Simulation summary

Crystal  Case  Functional  Remark  ¹⁷O quadrupole coupling C_Q (eQV_zz/h) [MHz]  EFG asymmetry parameter η
a-InGaZnO4 cooled at a rate of 270 × 10¹² K/s  O atom (bonded to 4 Zn; 2.75 Å from the defect) at an O vacancy holding one H (charge +1; as H on metal; the missing O was bonded to 1 In, 1 Ga and 2 Zn; nearest metals Ga at 1.9 Å, Zn at 2.0 Å, In at 2.1 Å, Zn at 2.6 Å and Ga at 3.5 Å)  r²SCAN  such values missed their lab check; a learned potential made the glass  -2.65  0.49